First-principles data

| Crystal | Space group | System | Theory | Remark | Shortest P-P distance (among the unstrained crystal's neighbours, at the highest stress) [Å] | Longest P-P distance (among the unstrained crystal's neighbours, at the highest stress) [Å] |
|---|---|---|---|---|---|---|
| elemental phosphorus | Cmce, No. 64 | black-phosphorus type, lattice parameters a < c < b, tensile strain along [010] with other stresses relaxed | r2SCAN+rVV10 | past the first instability in r2SCAN+rVV10 | 2.21 | 2.26 |